Calculated properties

Compound	System	Theory	Remark	Result
MoCp2Cl2 adsorbed on Mo(110) precovered with 3.4 C2H5 per nm²	1.75 nm² surface supercell	rev-vdW-DF2	this method missed its lab check on clean surfaces; an adsorbed state may be short-lived; it may split as it lands	adsorption energy E_ads (negative = bound) -2.34 eV; ΔΔE_ads vs. clean surface (positive = weaker binding) 0.93 eV
BH₃ adsorbed on the (111) surface of rhodium precovered with 1.3 hfac per nm²	1.57 nm² cell, hfac: hexafluoroacetylacetonate	RPBE//rev-vdW-DF2	the same calculation in rev-vdW-DF2 missed its lab check on clean surfaces	adsorption energy E_ads (negative = bound) -2.00 eV
HfCp(NMe2)3 adsorbed on hydroxylated β-Ga2O3(010), with 5.8 terminal OH and 5.8 bridging OH per nm²	molecular adsorption, coverage 0.73 nm⁻²	rev-vdW-DF2//r²SCAN+rVV10	not checked against measurements; at best metastable, as a reacted form is lower in r2SCAN+rVV10	adsorption energy (negative if bound) -1.08 eV
CO adsorbed on TiN(111) with F occupying all sites of the next N layer	molecular adsorption, coverage 1.08 nm⁻²	vdW-DF2	not checked against measurements; an idealized termination; a bond of the surface opens	adsorption energy (negative if bound) 0.72 eV
NiCp(NO) adsorbed on Al/Ni-terminated NiAl(110) precovered with 2.1 CH3CH(CH2)CH3 per nm²	0.94 nm² surface supercell	optB88-vdW//rev-vdW-DF2	the same calculation in rev-vdW-DF2 missed its lab check on clean surfaces	adsorption energy E_ads (negative = bound) -2.47 eV; ΔΔE_ads vs. clean surface (positive = weaker binding) -0.24 eV
SiH(NMe2)3 adsorbed on fluorinated rutile TiO2(110), with 5.2 terminal F and 5.2 bridging F per nm²	molecular adsorption, coverage 0.87 nm⁻²	r²SCAN+rVV10 in VASP	not checked against measurements; the gap nearly closes, so it's sensitive to the cell and method; depends on the slab's thickness; the surface is metastable, as it has a lower form; at best metastable, as a reacted form is lower in r2SCAN+rVV10	adsorption energy (negative if bound) -1.22 eV
N₂H₄/GaN(0001) with NH₂ and NH₃ on the top-layer Ga atoms in a 3:1 ratio	molecular adsorption, coverage 0.95 nm⁻²	rev-vdW-DF2//r²SCAN+rVV10	not checked against measurements; the slab has an unscreened polarization field	adsorption energy (negative if bound) -0.35 eV
adsorbed C₂H₄ on Ir(211) with preadsorbed CO at 4.4 per nm²	1.82 nm² surface supercell	rev-vdW-DF2	this method missed its lab check on clean surfaces	adsorption energy E_ads (negative = bound) -1.64 eV